1. Pt2Mo-type VNi$_2$ (Immm, no. 71), (001) facet, thickness t = 11.4 Å: MEAM (force field) specific surface energy 2.44 J m⁻²
2. rhombohedral Sb (R$\bar{3}$m, no. 166), (11$\bar{2}$0) facet, thickness t = 19.5 Å: PBEsol (remark: doubtful) DOS within ~0.2 eV of E$_F$ 0.203 states/eV per atom
3. zinc-blende BAs, (110) facet, thickness t = 8.5 Å: PBEsol+D3 ionisation energy 5.09 eV
4. NaBi (P4/mmm, no. 123): MACE-MPA-0 (machine-learned potential) E$_f$ -0.32 eV/atom; vs expt.: formation enthalpy = -15.6 kcal/mol (298 K)
5. Sn2CGe (P3m1), Bi substituting for Ge, 1 in 9: PW91 (remark: doubtful: it includes the strain energy of another functional's geometry) energy of substitution 1.12 eV
6. lautite (CuAsS) (Pnma, no. 62), (100) facet, thickness t = 11.4 Å: r2SCAN (remark: doubtful: it includes the strain energy of another functional's geometry) specific surface energy 0.44 J m⁻²
7. Nb2MnCoSb2 (R3m), Pt substituting for Co, 1 in 4: PBE energy of substitution 0.23 eV
8. GeSi$_5$ (Imm2, no. 44): LAK computed E$_g$ (direct) 1.644 eV